Computed values

| Crystal | Theory | Remark | Migration energy of the Au–vacancy pair on Cu sites [eV] |
|---|---|---|---|
| lattice diffusion of Au in Cu | RPBE | the same calculation in r2SCAN missed its lab check | 0.70 |